formula, space group, functional, energy of formation [eV per atom]
B2Sb3N4P, #119, LDA, 0.16
intermetallic Ti5Ir4Al, #123, LDA, -0.72